First-principles data

Ru(0001) with one hcp-bound O atom per four top-layer Ru atoms (2×2 periodicity), N atom (bonded to 2 C and Si, and to Ru of the surface; one of 2 alike) of intact adsorbed SiH2(NMe2)2, adsorbed at a surface density of 0.99 × 10¹⁴ per cm² | RPBE ΔSCF on r2SCAN+rVV10 geometries (remark: its lab check passed, but had no case like this; at best metastable, as a reacted form is lower; a bond of the surface opens) | N 1s binding energy (referenced to the Fermi level, calibrated to one measured line): 398.11 eV
GeSe2 (amorphous), reaction Ge-Se + HCl → Ge-Cl + H-Se of one molecule with one Ge-Se bond, site selected for a low-lying product state, Ge–Se distance 2.4 Å, first shell of 4 Se for the attacked Ge and 2 Ge for the leaving Se, Ge–Se–Ge = 79° | r2SCAN+rVV10 (remark: a learned potential made the glass) | zero-point energy correction to the pre-reaction complex energy (relative to the free gas and the empty glass): 0.03 eV | zero-point contribution to the energy of reaction (referenced to the isolated molecule and pristine glass): 0.05 eV
Ti(N(CH3)2)2Cl2 adsorbed on Al-terminated γ-TiAl(110) precovered with 3.7 N(CH3)2 per nm², 1.37 nm² cell | r2SCAN+rVV10//rev-vdW-DF2 (remark: the slab's lower magnetic state isn't used; a rough estimate, and no saddle) | energy required to push the molecule through the adsorbed layer, relative to the gas: 0.55 eV
protolytic elimination of HF from ZrF4 + HBr to form ZrBrF3 in the gas phase | transition-state theory with Eckart tunneling on ωB97M-V//ωB97X-D3(BJ) (remark: this method missed its lab check on rates) | log10 P_rxn (per collision, T = 100 °C, high-pressure limit): -6.1 | log10 P_rxn (per collision, T = 200 °C, high-pressure limit): -5.5 | log10 P_rxn (per collision, T = 300 °C, high-pressure limit): -5.1 | log10 P_rxn (per collision, T = 400 °C, high-pressure limit): -4.8
monoclinic zirconia in P21/c, Mg_Zr-N_O associate, charge +2, spin 1/2, on the O site with 3 Zr at a mean 2.09 Å, about C1 symmetry, nucleus: Zr with 7 O at 2.04 to 2.47 Å, 3.54 Å from the atom with the most spin | HSE06 hybrid DFT (remark: the isotropic part lacks core polarization) | ⁹¹Zr dipolar hyperfine term T (A∥ = a_iso + 2T): -0.96 MHz
SiClI adsorbed on Mo/Si-terminated tetragonal MoSi2(110) | rev-vdW-DF2 (remark: some starts fell apart, so it may be short-lived) | shortest Cl-Mo distance (adsorbate Cl, surface Mo): 2.48 angstrom | shortest Si-Mo distance (adsorbate Si, surface Mo): 3.09 angstrom | chlorine–silicon bond length in the adsorbate: 2.41 angstrom
Si(100)-(2×1), with one F on each dimer atom, C atom (in C9H17HfN2; bonded to H, 2 C and Hf; one of 5 alike) of reacted HfCp(NMe2)3 (split into C9H17FHfN2 (with F from the slab, with no bond to the surface) and C2H6N (on Si)), coverage 0.85 per nm² | HSE06 ΔSCF on r2SCAN+rVV10 geometries (remark: not checked against measurements; other products may be lower) | carbon 1s core-electron binding energy shift (ΔCEBE) relative to C bonded to H, 2 C and Hf in tris(dimethylamino)cyclopentadienyl hafnium vapor: 0.49 eV
zircon-type hafnium silicate, La_Hf-H_i associate, charge state 0 | r2SCAN meta-GGA | Bader atomic charge at a single O site (distance to defect centre: 3.8 Å): -1.50 e
CF3CO adsorbed on Ir(111) with an O precoverage of 5.8 nm⁻², periodic surface cell of 1.03 square nanometres | rev-vdW-DF2 | shortest O-Ir distance (adsorbate O, surface Ir): 2.17 angstrom | shortest C-Ir distance (adsorbate C, surface Ir): 1.97 angstrom | oxygen–carbon bond length in the adsorbate: 1.26 angstrom | adsorbate C–C bond length: 1.55 angstrom | largest C-F bond length inside the adsorbate: 1.35 angstrom
AlN (aluminum nitride), S_N-S_N associate, charge -1, spin 1/2, about Cs symmetry, nucleus: Al with 4 N at 1.86 to 1.89 Å, 4.96 Å from the atom with the most spin, mean of 2 alike | HSE06 hybrid DFT (remark: the isotropic part lacks core polarization) | smallest-magnitude principal value of the ²⁷Al hyperfine tensor: 31.3 MHz | principal ²⁷Al hyperfine coupling of second-largest magnitude: 31.4 MHz | largest-magnitude principal value of the ²⁷Al hyperfine tensor: 35.9 MHz
CH2NCCH on Al/Cu-terminated θ-CuAl2(101) | rev-vdW-DF2 (remark: this method missed its lab check on binding energies) | Gibbs adsorption energy within the harmonic approximation at 200 °C and 10 Pa: -1.17 eV | Gibbs adsorption energy within the harmonic approximation at 300 °C and 10 Pa: -0.88 eV | Gibbs adsorption energy within the harmonic approximation at 400 °C and 10 Pa: -0.59 eV
CaAg2 in Imma | RPBE + Boltzmann transport (remark: the same calculation in r2SCAN missed its lab check) | a-axis phonon-limited resistivity at 673 K: 14.4 micro-ohm cm | phonon-limited electrical resistivity along b at 673 K: 26.8 micro-ohm cm | ρc(673 K), phonon-limited: 19.9 micro-ohm cm | average electrical resistivity over crystal directions at 673 K, phonon scattering only: 19.1 micro-ohm cm